Calculated properties

monoclinic gallium(III) oxide, W(Ga), Ga_oct site, defect charge +3 by r²SCAN => W off-centering distance d_off 0.04 angstrom
cubic boron nitride in No. 216, W(B), +1 charge state with 2 unpaired e⁻ by r²SCAN => W off-centering distance d_off 0.00 angstrom